Formula & Symmetry & System & Method & Result \\
\hline
ZnBeTe2 & Pmn21 & at 300 K & r2SCAN+rVV10 & force from third-order IFCs as % of that from second-order IFCs at classical thermal displacements 18; percent 4-phonon contribution to τ⁻¹ of heat-carrying phonons 9; coherence contribution to lattice thermal conductivity in percent 0.00 \\
Zn2SnTe4 & P-42m & at 600 K & r2SCAN+rVV10 & force from third-order IFCs as % of that from second-order IFCs at classical thermal displacements 28; percent 4-phonon contribution to τ⁻¹ of heat-carrying phonons 19; coherence contribution to lattice thermal conductivity in percent 4 \\
LaMgCuP$_{2}$ & P3m1, No. 156 & free holes & HSE06 with spin–orbit coupling & maximum PF/τ at 300 K with a Seebeck coefficient of at least 100 μV/K in magnitude 7.0 ×10¹⁰ W/(m K² s); maximum PF/τ at 600 K with a Seebeck coefficient of at least 100 μV/K in magnitude 28 ×10¹⁰ W/(m K² s) \\
Nb$_{4}$N$_{5}$ & I4/m, No. 87 & at 600 K & DFT (r2SCAN) & 50% quantile of the κ$_{L}$-weighted phonon frequency distribution 94 1/cm; 90% quantile of the κ$_{L}$-weighted phonon frequency distribution 210 1/cm \\